| Formula | Space group | System | Method | Remark | Surface energy per unit area [J/m^2] |
|---|---|---|---|---|---|
| ZrMnFe | Imma, #74 | (101)-oriented surface | DFT-r2SCAN | - | 2.1 |
| Mn₃Co | P4/mmm, #123 | (221)-oriented surface | DFT-r2SCAN | - | 2.0 |
| Na3PtAu2Sn3 | P-62m | (20-21) surface | DFT-r2SCAN | - | 0.6 |
| Mn₅Sc₃Ti₄O₁₆ | P2/m, #10 | (001)-oriented surface | DFT-r2SCAN | - | 1.2 |
| W₂MoCl₆ | Cmce, #64 | (311)-oriented surface | r²SCAN+rVV10 | - | 0.2 |
| LiZr2TaC2O2 | R-3m | (0001) surface | DFT-PBEsol | - | 0.7 |
| AgAl₂F₇ | Imma, #74 | (110)-oriented surface | DFT-r2SCAN | - | 0.7 |
| SiS2 | Pn-3m | (211) surface | DFT-r2SCAN | - | 0.0 |
| AcCdSbSe | Pmmn, #59 | (101)-oriented surface | r²SCAN+rVV10 | - | 0.7 |
| NaCaAlTeO6 | R3 | (2-1-13) surface | DFT-r2SCAN | may be polar | 1.6 |
| HfTiW4 | F-43m | (100) surface | DFT-r2SCAN | - | 3.4 |
| Ni4B3 | Pnma | (301) surface, no spin | DFT-r2SCAN | - | 2.5 |
| pyrochlore In₂Ge₂O₇ | - | (331)-oriented surface | DFT-r2SCAN | may be polar | 1.6 |
| Ti₁₆Cu₁₁P₁₆S₈ | P-3m1, #164 | (0001)-oriented surface | DFT-r2SCAN | - | 0.5 |
| Sc₂Ti₁₉Al₃₉ | Pmmm, #47 | (010)-oriented surface | DFT-r2SCAN | - | 1.9 |
| CaEu2Zn | P4/mmm | (001) surface | DFT-r2SCAN | - | 0.5 |